First-principles data

tetragonal SnPt$_2$Rh [P4/mmm, tetragonal], [110] axis strained uniaxially by -2.4%; PET-OMat-S (machine-learned potential); lowest zone-center optical phonon frequency (negative if imaginary) 85.19 cm^-1
cubic BaSi$_2$ [P4$_3$32, cubic], biaxially strained by -1% in the (111) plane; DFT (r2SCAN); lowest zone-center optical phonon frequency (negative if imaginary) 59.49 cm^-1
Ga2Al3O8 [C2/m], +2% biaxial strain in the (010) plane, other dimensions held; DFT (PBEsol); lowest zone-center optical phonon frequency (negative if imaginary) 155.1 cm^-1
CuNbO3 [C2/m], -1% biaxial strain in the (001) plane; MACE-MPA-0+D3(BJ) (machine-learned potential); lowest zone-center optical phonon frequency (negative if imaginary) 44.56 cm^-1